Computed values

InSiTe3 [P-31m] (-0.8% uniaxial strain along [1-100]) was studied in rVV10 (remark: without LO-TO splitting), where its ω_max(Γ) equals 455 cm⁻¹.